* gas-phase reaction IrCl3 + H2 → IrHCl2 + HCl: CCSD(T)//PBE0-D3(BJ) (remark: not checked against measurements; the program warned about an electronic state) ΔH(298 K) of reaction -34.6 kJ mol⁻¹
* gas-phase protolytic ligand exchange between WBr5 and (CH3)2NNH2 forming W(CH3N(CH3)NH)Br4 and HBr: ωB97M-V//ωB97X-D3(BJ) (remark: this method missed its lab check on transition metals' reaction enthalpies; strong spin-orbit coupling is left out) molar reaction enthalpy Δ<sub>r</sub>H at T = 298 K -72.4 kJ mol⁻¹, ΔG<sub>rxn</sub> (100 °C, 1 bar) -59.3 kJ mol⁻¹, ΔG<sub>rxn</sub> (200 °C, 1 bar) -55.9 kJ mol⁻¹, ΔG<sub>rxn</sub> (300 °C, 1 bar) -52.8 kJ mol⁻¹, ΔG<sub>rxn</sub> (400 °C, 1 bar) -49.8 kJ mol⁻¹
* gas-phase formation of SnH<sub>4</sub> and SiH<sub>3</sub>Cl from SnH<sub>3</sub>Cl and SiH<sub>4</sub> via ligand exchange: r²SCAN-D4//ωB97X-D3(BJ) (remark: not checked against measurements) molar reaction enthalpy Δ<sub>r</sub>H at T = 298 K -2.4 kJ mol⁻¹
* gas-phase ligand exchange MnCp2 + AlCl3 → MnCpCl + AlCpCl2: r²SCAN-D4//ωB97X-D3(BJ) (remark: not checked against measurements; a ground state's spin is unsure) molar reaction enthalpy Δ<sub>r</sub>H at T = 298 K -3.4 kJ mol⁻¹
* gas-phase abstraction reaction of ReF<sub>6</sub> with CH<sub>3</sub> to give ReF<sub>5</sub> and CH<sub>3</sub>F: r²SCAN-D4//ωB97X-D3(BJ) (remark: the same calculation in ωB97M-V missed its lab check on transition metals' reaction enthalpies; strong spin-orbit coupling is left out) molar reaction enthalpy Δ<sub>r</sub>H at T = 298 K -27.5 kJ mol⁻¹
* gas-phase reaction VCl<sub>4</sub> + CH<sub>3</sub>OH → V(CH<sub>3</sub>O)Cl<sub>3</sub> + HCl: PBE0-D3(BJ)//ωB97X-D3(BJ) (remark: the same calculation in ωB97M-V missed its lab check on transition metals' reaction enthalpies) molar reaction enthalpy Δ<sub>r</sub>H at T = 298 K -18.5 kJ mol⁻¹
* gas-phase oxidative addition Ru(chd)(CO)2 + HF → RuH(chd)F(CO)2, chd: 1,3-cyclohexadiene: ωB97M-V//ωB97X-D3(BJ) (remark: this method missed its lab check on transition metals' reaction enthalpies) molar reaction enthalpy Δ<sub>r</sub>H at T = 298 K -31.5 kJ mol⁻¹, ΔG<sub>rxn</sub> (100 °C, 1 bar) 16.2 kJ mol⁻¹, ΔG<sub>rxn</sub> (200 °C, 1 bar) 29.2 kJ mol⁻¹, ΔG<sub>rxn</sub> (300 °C, 1 bar) 42.1 kJ mol⁻¹, ΔG<sub>rxn</sub> (400 °C, 1 bar) 54.9 kJ mol⁻¹
* gas-phase reaction MoOCl<sub>4</sub> + CH<sub>3</sub>SH → MoO(CH<sub>3</sub>S)Cl<sub>3</sub> + HCl: r²SCAN-D4//ωB97X-D3(BJ) (remark: the same calculation in ωB97M-V missed its lab check on transition metals' reaction enthalpies) molar reaction enthalpy Δ<sub>r</sub>H at T = 298 K -7.1 kJ mol⁻¹
* the gas-phase oxygen transfer Rh(acac)(cod) + N2O → RhO(acac)(cod) + N2, acac: acetylacetonate, cod: 1,5-cyclooctadiene: PW6B95-D3(BJ)//ωB97X-D3(BJ) (remark: the same calculation in ωB97M-V missed its lab check on transition metals' reaction enthalpies) molar reaction enthalpy Δ<sub>r</sub>H at T = 298 K 41.5 kJ mol⁻¹
* the gas-phase ligand exchange ScH2Cl + BH3 → ScH3 + BH2Cl: r²SCAN-D4//ωB97X-D3(BJ) (remark: not checked against measurements) molar reaction enthalpy Δ<sub>r</sub>H at T = 298 K 135.1 kJ mol⁻¹
* gas-phase reaction SiCl(CH<sub>3</sub>)<sub>2</sub>(OH) + H<sub>2</sub>O → SiCl(CH<sub>3</sub>)(OH)<sub>2</sub> + CH<sub>4</sub>: CCSD(T)//ωB97X-D3(BJ) molar reaction enthalpy Δ<sub>r</sub>H at T = 298 K -110.3 kJ mol⁻¹
* gas-phase formation of Pt(CH<sub>2</sub>CHCH<sub>2</sub>)Cl and Si(CH<sub>2</sub>CHCH<sub>2</sub>)(CH<sub>3</sub>)<sub>3</sub> from Pt(CH<sub>2</sub>CHCH<sub>2</sub>)<sub>2</sub> and SiCl(CH<sub>3</sub>)<sub>3</sub> via ligand exchange: ωB97M-V//ωB97X-D3(BJ) (remark: not checked against measurements) molar reaction enthalpy Δ<sub>r</sub>H at T = 298 K 90.4 kJ mol⁻¹, ΔG<sub>rxn</sub> (100 °C, 1 bar) 75.6 kJ mol⁻¹, ΔG<sub>rxn</sub> (200 °C, 1 bar) 72.7 kJ mol⁻¹, ΔG<sub>rxn</sub> (300 °C, 1 bar) 70.0 kJ mol⁻¹, ΔG<sub>rxn</sub> (400 °C, 1 bar) 67.5 kJ mol⁻¹